First-principles data

BeZn4S5 [I-4m2], +1.2% biaxial strain in the (001) plane by DFT-PBEsol => lowest ω_opt(Γ) (< 0 if imaginary) 71.98 cm⁻¹, direction-averaged optical dielectric constant 5.950, polarization-averaged long-wavelength refractive index 2.439, refractive index difference n_e − n_o -0.009
KB2BiO6 [R-3] by DFT-r2SCAN => electron effective mass m* 1.06 mₑ
triclinic BrCl5InLi2Rb [P1] by DFT-PBEsol => static dielectric constant 7.0
cubic Pd3Zn [Pm-3m], +0.75% biaxial strain in the (001) plane by HSE12 => calculated electronic band gap 0.00 eV
rhombohedral Ba2LaO6Ta [R-3], -3% biaxial strain in the (0001) plane, other dimensions held by HSEsol => calculated direct band gap 5.337 eV
tetragonal InWZr2 [P4/mmm] by DFT-HSE06 => B_0 131 GPa
lonsdaleite-type Sn, -1.5% biaxial strain in the (0001) plane by DFT-PBEsol (remark: without LO-TO splitting) => top zone-centre optical mode 195 cm⁻¹; vs measured: Sn (β-Sn, I41/amd): highest zone-centre phonon 126.6 cm⁻¹ (Γ5 mode, zero-pressure value of fit to pressure data, Raman spectroscopy)
orthorhombic AgGeLaMgSi [C222_1] by OFR2 => volume per atom 20.4 Å³ per atom